{"compound": "Ti₄Nb₃Pt₂", "space_group": "P3̄m1, No. 164", "method": "r2SCAN-L", "density of electronic states g(E) within roughly 0.2 eV on either side of the Fermi level [states/eV per atom]": 0.609}
{"compound": "K₃ScH₂F₄", "space_group": "C2/m, No. 12", "method": "r2SCAN+rVV10", "remark": "doubtful: the cell and its end members may not have kept one structure", "mixing energy relative to K₃ScF₆ and K₃ScH₆ in the C2/m structure [meV/atom]": -4.425}
{"compound": "BaSrPd₂P₂(112̄0) surface", "space_group": "P3̄m1, No. 164", "system": "4.1 Å slab", "method": "WC", "remark": "doubtful: it includes the strain energy of another functional's geometry", "γ_surf [J/m2]": 0.99}
{"compound": "K₂H₂FeOF₅", "space_group": "C2/c, No. 15", "system": "Cs replacing K (CsK), substitution level 1/8", "method": "TM", "net magnetic moment of the simulation cell (spin only) [μB]": 20, "largest local magnetic moment (spin contribution) [μB]": 4.173}